Computed values

Q: What does r²SCAN give for a (111) slab of Ru$_2$AlSn (Fm$\bar{3}$m) (Sn-terminated, with Ru beneath)?
A: The work function is 4.8 eV.

Task: estimate the r²SCAN result for the (100) surface of C15 CaNi2 (Fd-3m) (ending in Ca over 2 Ni).
Answer: work function 2.5 eV

Task: estimate the r²SCAN result for a (110) slab of BaMg$_{12}$ (I4/mmm) (BaMg$_2$-terminated, with 2 Mg beneath).
Answer: work function 2.9 eV

Task: estimate the r²SCAN result for a (101) slab of BaAg$_2$As$_2$ (I4/mmm) (As-terminated, with Ag beneath).
Answer: work function 4.7 eV